MnBeZn2O4 in I-42m, -2.4% uniaxial strain along [110] | DFT-r2SCAN | maximum local spin moment: 4.160 μ_B | strain-induced change in total energy: 2.784 meV atom⁻¹ | uniaxial stress (+ tensile, − compressive): -3.478 GPa
NdOF in P4/nmm | DFT-r2SCAN | maximum local spin moment: 2.900 μ_B
CsVS₂ (cesium vanadium sulfide) in C2/c, -3% uniaxial strain along [010], other dimensions held | DFT-HSE06 | maximum local spin moment: 0.015 μ_B
Co₃NiF₄Br₄ in Cm | DFT-HSE06 | maximum local spin moment: 2.671 μ_B
Cs₂SrFeO₆ (cesium strontium iron oxide) in Fm-3m | r²SCAN+SOC (remark: not the ground state) | maximum local spin moment: 2.698 μ_B | largest absolute orbital contribution to an atom's magnetic moment: 0.005 μ_B
Rb₄IrO₄ (rubidium iridium oxide) in C2/m | r²SCANh | maximum local spin moment: 1.403 μ_B
MnSc₂S₂Se₂ in P1 | BEEF-vdW | maximum local spin moment: 4.247 μ_B
La2CoNiO6 in R-3 | DFT-HSE06 | maximum local spin moment: 1.576 μ_B
CuC₄N₂H₄Cl₂ in C2/m, at 3 GPa | r²SCANh | maximum local spin moment: 0.657 μ_B
LiRuCl₆ (lithium ruthenium chloride) in R-3 | M11 (remark: not the ground state) | maximum local spin moment: 2.547 μ_B
MnTe (manganese telluride) in P6₃mc, on the lattice of CdTe | r²SCAN+rVV10 | maximum local spin moment: 4.688 μ_B [lab value: unstrained MnTe (NiAs type, P63/mmc): ordered moment 5 μB (for Mn)]
FeAuF₆ (iron gold fluoride) in R-3, +1.6% biaxial strain in the (10-10) plane, other dimensions held | BLYP | maximum local spin moment: 3.754 μ_B